Task: estimate the HSE06 + SOC result for hexagonal Sr5P3F (space group P63/mcm, #193).
Answer: undoped conductivity over relaxation time (900 K) 0.00071 ×10¹⁸ per Ω m s

Q: What does r²SCAN + SOC give for tetragonal Sr2Cu2ZnO2S2 (space group I4/mmm, #139)?
A: The undoped conductivity over relaxation time (600 K) is 2.1e-05 ×10¹⁸ per Ω m s.

Task: estimate the r²SCAN + SOC result for hexagonal ordered W0.25Mo0.75Se2 (space group P-6m2, #187) (remark: The undoped crystal's own electrons and holes change the coefficient by 10 μV/K or more up to 10¹⁸ per cm³ at 900 K, and the second set's often at heavier doping and lower temperature too. Those values hang on the gap, and on giving electrons and holes the same relaxation time. r2SCAN usually makes a gap too narrow).
Answer: undoped conductivity over relaxation time (c, 600 K) 0.00025 ×10¹⁸ per Ω m s

Q: What does r²SCAN + SOC give for AgAuAl2O4 (space group P-6m2) (remark: The undoped crystal's own electrons and holes change the coefficient by 10 μV/K or more up to 10¹⁸ per cm³ at 600 K and up to 10¹⁹ at 900 K, and the second set's often at heavier doping and lower temperature too. Those values hang on the gap, and on giving electrons and holes the same relaxation time. r2SCAN usually makes a gap too narrow. HSE06 gives these bands a gap of 1.36 eV)?
A: The undoped conductivity over relaxation time (300 K) is 1.7e-05 ×10¹⁸ per Ω m s.

Q: What does HSE06 + SOC give for rhombohedral ZnGeAsP (space group R3m, #160)?
A: The undoped conductivity over relaxation time (a, 300 K) is 0.83 ×10¹⁸ per Ω m s, the undoped conductivity over relaxation time (a, 600 K) is 2.6 ×10¹⁸ per Ω m s, the undoped conductivity over relaxation time (a, 900 K) is 5.3 ×10¹⁸ per Ω m s, the undoped conductivity over relaxation time (c, 300 K) is 0.30 ×10¹⁸ per Ω m s, the undoped conductivity over relaxation time (c, 600 K) is 0.98 ×10¹⁸ per Ω m s and the undoped conductivity over relaxation time (c, 900 K) is 2.1 ×10¹⁸ per Ω m s.

Task: estimate the r²SCAN + SOC result for triclinic Fe(C4H4N8)(SCN)2·2H2O (space group P-1, #2) (remark: The undoped crystal's own electrons and holes change the coefficient by 10 μV/K or more up to 10¹⁹ per cm³ at 600 K and up to 10²⁰ at 900 K, and the second set's often at heavier doping and lower temperature too. Those values hang on the gap, and on giving electrons and holes the same relaxation time. r2SCAN usually makes a gap too narrow; The holes are so heavy that they may hop rather than move in bands, which the calculation assumes).
Answer: undoped conductivity over relaxation time (300 K) 1.2e-05 ×10¹⁸ per Ω m s

Task: estimate the HSE06 + SOC result for monoclinic palladium diphosphide (space group C2/c, #15).
Answer: undoped conductivity over relaxation time (best conducting, 600 K) 0.0019 ×10¹⁸ per Ω m s, undoped conductivity over relaxation time (best conducting, 900 K) 0.078 ×10¹⁸ per Ω m s, undoped conductivity over relaxation time (second, 600 K) 0.00091 ×10¹⁸ per Ω m s, undoped conductivity over relaxation time (second, 900 K) 0.041 ×10¹⁸ per Ω m s, undoped conductivity over relaxation time (third, 600 K) 0.00052 ×10¹⁸ per Ω m s and undoped conductivity over relaxation time (third, 900 K) 0.025 ×10¹⁸ per Ω m s

Q: What does HSE06 + SOC give for orthorhombic hafnium pentatelluride (space group Cmcm, #63)?
A: The undoped conductivity over relaxation time (a, 600 K) is 10 ×10¹⁸ per Ω m s, the undoped conductivity over relaxation time (a, 900 K) is 25 ×10¹⁸ per Ω m s, the undoped conductivity over relaxation time (c, 600 K) is 6.3 ×10¹⁸ per Ω m s and the undoped conductivity over relaxation time (c, 900 K) is 17 ×10¹⁸ per Ω m s.

Q: What does HSE06 + SOC give for hexagonal AuInS2 (space group P63/mmc, #194)?
A: The undoped conductivity over relaxation time (900 K) is 0.00016 ×10¹⁸ per Ω m s.

Task: estimate the HSE06 + SOC result for W2MoS6 (space group P3m1).
Answer: undoped conductivity over relaxation time (a, 600 K) 1.4e-05 ×10¹⁸ per Ω m s, undoped conductivity over relaxation time (c, 600 K) 1.3e-06 ×10¹⁸ per Ω m s and undoped conductivity over relaxation time (c, 900 K) 0.00018 ×10¹⁸ per Ω m s

Task: estimate the r²SCAN + SOC result for trigonal Mg2Ga2S5 (space group P-3m1, #164).
Answer: undoped conductivity over relaxation time (a, 900 K) 0.00013 ×10¹⁸ per Ω m s and undoped conductivity over relaxation time (c, 900 K) 3.2e-05 ×10¹⁸ per Ω m s

Q: What does HSE06 + SOC give for orthorhombic CaYCuSeS2 (space group Cmcm, #63)?
A: The undoped conductivity over relaxation time (a, 900 K) is 3.6e-05 ×10¹⁸ per Ω m s, the undoped conductivity over relaxation time (b, 900 K) is 7.2e-06 ×10¹⁸ per Ω m s and the undoped conductivity over relaxation time (c, 900 K) is 1.7e-05 ×10¹⁸ per Ω m s.

Q: What does r²SCAN + SOC give for beta-gallium(II) sulfide (space group P63/mmc, #194)?
A: The undoped conductivity over relaxation time (900 K) is 8.9e-05 ×10¹⁸ per Ω m s.

Q: What does r²SCAN + SOC give for trigonal ordered W0.75Mo0.25Te1.5Se0.5 (space group P3m1, #156) (remark: The undoped crystal's own electrons and holes change the coefficient by 10 μV/K or more up to 10¹⁹ per cm³ at 300 K, up to 10¹⁹ at 600 K and up to 10²⁰ at 900 K, and the second set's often at heavier doping and lower temperature too. Those values, of which some even have their sign reversed, hang on the gap, and on giving electrons and holes the same relaxation time. r2SCAN usually makes a gap too narrow. HSE06 gives these bands a gap of 0.30 eV)?
A: The undoped conductivity over relaxation time (c, 300 K) is 4.7e-05 ×10¹⁸ per Ω m s.

Task: estimate the HSE06 + SOC result for rhombohedral ZnAl4As4Se (space group R3m, #160).
Answer: undoped conductivity over relaxation time (900 K) 2e-05 ×10¹⁸ per Ω m s

Task: estimate the HSE06 result for orthorhombic Ru2Ge3.
Answer: undoped conductivity over relaxation time (600 K) 0.0019 ×10¹⁸ per Ω m s and undoped conductivity over relaxation time (900 K) 0.055 ×10¹⁸ per Ω m s

Q: What does HSE06 + SOC give for In4Se3S (space group P63mc)?
A: The undoped conductivity over relaxation time (600 K) is 1.9e-05 ×10¹⁸ per Ω m s and the undoped conductivity over relaxation time (900 K) is 0.0018 ×10¹⁸ per Ω m s.

Q: What does r²SCAN + SOC give for monoclinic InSb3S6 (space group P21/m, #11) (remark: The undoped crystal's own electrons and holes change the coefficient by 10 μV/K or more up to 10¹⁸ per cm³ at 900 K, and the second set's often at heavier doping and lower temperature too. Those values hang on the gap, and on giving electrons and holes the same relaxation time. r2SCAN usually makes a gap too narrow. HSE06 gives these bands a gap of 1.73 eV)?
A: The undoped conductivity over relaxation time (best conducting, 600 K) is 9.4e-05 ×10¹⁸ per Ω m s, the undoped conductivity over relaxation time (second, 600 K) is 1.3e-05 ×10¹⁸ per Ω m s and the undoped conductivity over relaxation time (third, 600 K) is 5.5e-06 ×10¹⁸ per Ω m s.

Q: What does HSE06 + SOC give for tetragonal ordered PtSe0.25S0.75 (space group P-4m2, #115)?
A: The undoped conductivity over relaxation time (600 K) is 7.3e-06 ×10¹⁸ per Ω m s.

Q: What does HSE06 + SOC give for triclinic CuC2NH2Br (space group P-1, #2)?
A: The undoped conductivity over relaxation time (900 K) is 3.6e-05 ×10¹⁸ per Ω m s.

Q: What does HSE06 + SOC give for orthorhombic SrCaZnAsP (space group Cmc21, #36)?
A: The undoped conductivity over relaxation time (a, 600 K) is 9.5e-06 ×10¹⁸ per Ω m s, the undoped conductivity over relaxation time (b, 600 K) is 2.4e-06 ×10¹⁸ per Ω m s and the undoped conductivity over relaxation time (c, 600 K) is 3.8e-06 ×10¹⁸ per Ω m s.

Q: What does r²SCAN + SOC give for rhombohedral zinc selenide (space group R3m, #160)?
A: The undoped conductivity over relaxation time (900 K) is 6.5e-05 ×10¹⁸ per Ω m s.

Task: estimate the HSE06 + SOC result for tetragonal Cu2MoTe4 (space group I-42m, #121).
Answer: undoped conductivity over relaxation time (a, 600 K) 0.0078 ×10¹⁸ per Ω m s, undoped conductivity over relaxation time (a, 900 K) 0.16 ×10¹⁸ per Ω m s, undoped conductivity over relaxation time (c, 600 K) 0.0042 ×10¹⁸ per Ω m s and undoped conductivity over relaxation time (c, 900 K) 0.073 ×10¹⁸ per Ω m s

Task: estimate the HSE06 + SOC result for β-zirconium diiodide.
Answer: undoped conductivity over relaxation time (c, 300 K) 8.2e-06 ×10¹⁸ per Ω m s